- SnSiC₂ (space group P-4m2): DFT-PBE alloy formation enthalpy from the F-43m parent compounds SiC and SnC 110.0 meV/atom